Calculated properties

6R-CaSi$_{2}$, R-3m (form 2) before relaxation by PET-MAD-S 1.6 (machine-learned potential) -> total energy with respect to the R-3m structure (form 1) 3.18 meV per atom